First-principles data

| compound | system | theory | remark | eQV_zz/h at the ¹⁷O nucleus [MHz] | spin-up minus spin-down electron count in the atom's Voronoi cell [electrons] |
|---|---|---|---|---|---|
| theta-alumina | $\mathrm{N_{O}}$–$\mathrm{F_{O}}$ complex, charge -1, spin 1/2, on the O site with 3 Al at a mean 1.83 Å and the O site with 4 Al at a mean 1.93 Å, about C1 symmetry, nucleus: O with 3 Al at 1.77 to 1.79 Å, 1.77 Å from the atom with the most spin | r2SCAN on HSE06 geometries | this charge is never the stable one | 2.74 | 0.086 |